First-principles data

Si27C18O45H54 supercell representing low-k OSG (SiCOH) with 2 terminal methyls per 3 Si, reaction Si-O + H2O → Si-OH + H-O of one molecule with one Si-O bond, one site chosen for a low-lying TS, d(Si–O) = 1.61 Å, ∠Si–O–Si = 133°, 4 O on the attacked Si, 2 Si on the leaving O
functional: transition-state theory on r2SCAN+rVV10
remark: not checked against measurements; the glass is a bond-switching model; no tunnelling or back reaction
base-10 logarithm of the ZPE-inclusive rate prefactor in s⁻¹ at 25 °C: 13.4
log10 of the rate constant in s⁻¹ from the pre-reaction complex at 400 °C: 3.8
log10 of the rate in s⁻¹, normalized per bond, at the equilibrium gas loading for 1 bar and 400 °C: -1.9
base-10 logarithm of the ZPE-inclusive rate prefactor in s⁻¹ at 400 °C: 12.4
log10 of the rate constant in s⁻¹ from the pre-reaction complex at 900 °C: 7.2
log10 of the rate in s⁻¹, normalized per bond, at the equilibrium gas loading for 1 bar and 900 °C: 1.1